{"formula": "Ga2O3", "sg": "R-3c, #167", "case": "corundum-type, under pure shear stress along [1-100] on (0001)", "xc": "r2SCAN meta-GGA", "length of the most stretched Ga–O bond at 0% shear strain [Å]": 2.076, "length of the most stretched Ga–O bond at 1.4% shear strain [Å]": 2.094, "length of the most stretched Ga–O bond at 3.5% shear strain [Å]": 2.123, "length of the most stretched Ga–O bond at 7% shear strain [Å]": 2.179, "length of the most stretched Ga–O bond at 10.5% shear strain [Å]": 2.247, "length of the most stretched Ga–O bond at 14% shear strain [Å]": 2.333}
{"formula": "ZnO", "case": "substitutional silver on the zinc site complexed with substitutional nitrogen on the oxygen site (AgZn–NO), charge +3, spin 1/2, about Cs symmetry, nucleus: Zn with 3 O at 1.89 to 1.90 Å, 2.55 Å from the atom with the most spin", "xc": "DD-PBE0 on HSE06 geometries", "C_Q(⁶⁷Zn) [MHz]": 63.6, "atomic spin population (Voronoi partitioning) [electrons]": 0.004}
{"formula": "amorphous HfO2 with 6.7 OH per nm²", "case": "reaction O-H* + TiCl4 → O-TiCl3* + HCl (first ligand exchange), 1.19 nm² cell", "xc": "RPBE//r2SCAN+rVV10", "remark": "not checked against measurements; one patch of a glass that a learned potential made", "adsorption energy prior to reaction (negative values indicate binding) [eV]": -0.27, "reaction energy from separated reactants to separated products [eV]": -0.17, "energy of the separated products relative to the separated reactants for the best site identified [eV]": -0.28}
{"formula": "zircon (ZrSiO4)", "case": "substitutional lanthanum on the zirconium site complexed with substitutional phosphorus on the silicon site (LaZr–PSi), charge -2, atom: Si with 4 O at 1.67 to 1.71 Å and 1 P at 2.30 Å, 2.3 Å from the defect", "xc": "r2SCAN meta-GGA", "ground-state q_Bader(Si) [e]": 3.13, "change in Si Bader charge relative to the perfect crystal [e]": -0.06}
{"formula": "bixbyite In2O3", "sg": "Ia-3", "case": "N on O's site next to Zn on In's site, in its lowest form at each charge", "xc": "DD-r2SCAN", "remark": "not checked against measurements", "relaxation volume in charge state +4 with the Fermi level at the valence band maximum [Å^3]": 15.6, "V_rel (q = +4, E_F = CBM) [Å^3]": 38.3, "minimum dE_f/dε over defect orientations for biaxial tensile strain in the (001) plane, q = +4, E_F at the VBM [meV/%]": -198, "maximum dE_f/dε over defect orientations for biaxial tensile strain in the (001) plane, q = +4, E_F at the VBM [meV/%]": -141, "dE_f/dε for uniaxial stress ∥ [110] (ε > 0 in tension, q = +4, E_F = E_VBM, min. over orientations) [meV/%]": -90, "max ∂E_form/∂ε for [110] uniaxial stress, tension positive, maximum taken over orientations, charge state q = +4, ε_F = VBM [meV/%]": -22}
{"formula": "clean α-Al2O3(0001)", "case": "surface O atom (bonded to 3 Al, and to Sn of the adsorbate; 0.1 Å below the adsorbate-free surface's top heavy atom; one of 2 alike) beside intact adsorbed SnCl4, adsorption density 0.73 nm⁻²", "xc": "r2SCAN ΔSCF on r2SCAN+rVV10 geometries", "remark": "its lab check passed, but had no case like this; partly dissociated, with a bond stretched by over 18%; at best metastable, as a reacted form is lower", "O 1s core ionization energy (relative to the vacuum level of the surface with no adsorbate, calibrated using one experimental peak) [eV]": 536.13, "oxygen 1s core-electron binding energy shift (ΔCEBE) from the same level in the substrate [eV]": 0.79, "ΔBE_initial(O 1s) vs. substrate peak [eV]": 0.97, "final-state (screening) contribution to the O 1s binding energy shift from the substrate line [eV]": -0.18}
{"formula": "3C-SiC", "sg": "F-43m", "case": "Si on C's site, net spin 1 μB at charge +1 and 0 μB at charge 0", "xc": "r2SCAN meta-GGA", "remark": "this method missed its lab check", "(+1/0) level relative to the valence band maximum [eV]": 0.10, "(+1/0) level's depth below the conduction band minimum [eV]": 1.62}
{"formula": "rutile GeO2 (P42/mnm) with Nb on 4.17% of the Ge sites (1.5×10²¹ cm⁻³)", "case": "periodic array of neutral dopants, at the undoped r2SCAN lattice, no spin-orbit coupling", "xc": "r2SCAN meta-GGA", "remark": "not checked against measurements", "ΔE_VBM (doped minus undoped, host cores aligned) [eV]": -0.021, "spectral weight retained by the valence band edge [%]": 99, "fraction of the valence band edge state on niobium [%]": 0.1, "exchange splitting of the valence band maximum (minority minus majority spin) [eV]": -0.001, "host-core-aligned shift of the conduction band minimum (CBM) with doping [eV]": 0.210, "remaining spectral weight at the bottom of the conduction band [%]": 92}
{"formula": "monoclinic ZrO2", "sg": "P2_1/c, #14", "case": "substitutional magnesium on the zirconium site complexed with substitutional tantalum on the zirconium site (MgZr–TaZr), charge -2, spin 1/2, about C1 symmetry, nucleus: Zr with 7 O at 2.06 to 2.28 Å, 3.45 Å from the atom with the most spin", "xc": "r2SCAN on HSE06 geometries", "remark": "hardly checked against measurements for such a metal; the isotropic part lacks core polarization; in a test radical the isotropic part was over 25% off the all-electron value", "⁹¹Zr anisotropic hyperfine coupling constant b (A∥ = a + 2b) [MHz]": 0.51}
{"formula": "InP", "sg": "F-43m, #216", "case": "interstitial Cu at the P core of the 60° perfect dislocation, Burgers vector 1/2⟨110⟩, line along ⟨110⟩, glide plane (111), core structure: glide set, with a 5/7 ring and a single period, one defect per 16.7 Å of line", "xc": "r2SCAN meta-GGA", "nearest-neighbor distance of Cu at the dislocation core, charge state +1 [Å]": 2.20, "Loewdin partial charge of the copper atom at the dislocation core, for overall defect charge +1 [e]": 0.74, "distance from the dislocation core center to the most stable site, q = +1 [Å]": 0.9, "excess Voronoi cell volume in the defect-free core at its preferred segregation site (charge state +1) [%]": -2.6}
{"formula": "aqueous complex formation ([Cr(CH3N5)(OH)(H2O)4]^2+ + CH2N5^- = [Cr(CH3N5)2(OH)2(H2O)2]^+ + H2O)", "case": "ligand, in any protonation state: 5-aminotetrazolate", "xc": "r2SCAN-D4/SMD//B3LYP-D4 with 12 explicit outer waters", "remark": "the same calculation in ωB97M-V/SMD missed its lab check; the method's mean absolute error on like measurements is 2.9 log units", "log10 of the association constant at 25 °C": 6.2}
{"formula": "the reaction (CH3)2NNH2* → CH3N(CH2)NH2* + H* on Ru(0001) precovered with 1.9 (Cp) per nm²", "case": "1.59 nm² cell", "xc": "harmonic transition-state theory on rev-vdW-DF2", "remark": "this method missed its lab check on clean surfaces' barriers; may be too fast, as any rise to the separated fragments isn't counted", "log10 of the forward rate constant in s⁻¹ at 200 °C": 6.9, "log10 of the forward rate constant in s⁻¹ at 300 °C": 7.9, "log10 of the forward rate constant in s⁻¹ at 400 °C": 8.6}